DFT results

Calculations on the substitutional Ag-S pair (both on Cu sites) in Cu (Fm-3m) (108-site supercell, pair separation 3.59 Å, lattice-site separation 3.57 Å, 4 common host neighbors) with PBEsol on rescaled r2SCAN geometries (remark: the same calculation in r2SCAN missed its lab check on indium's pairs in Cu and Ag) yield an E_bind (> 0 attractive, < 0 repulsive) of 0.017 eV.
With RPBE on rescaled r2SCAN geometries, we obtain for the Pt_Ni-H_i pair in NiSi (Pnma) (MnP-type structure, 96-site supercell, separation 2.16 Å, no shared host neighbours, H with 2 Ni neighbours) (remark: not checked against measurements) an E_bind (> 0 attractive, < 0 repulsive) of -0.155 eV.